Computed values

Formula & Space group & System & Theory & Result \\
\hline
NaMg2AlS4 & I-42m & In dopant on an Al site (In_Al), 1/8 substitution & r2SCAN+D3(BJ) & substitution energy E_sub 1.53 eV \\
Ga3AlP3Sb & R3m & (11-20) surface, 9.9 Å film & DFT-HSE06 & IP 5.24 eV \\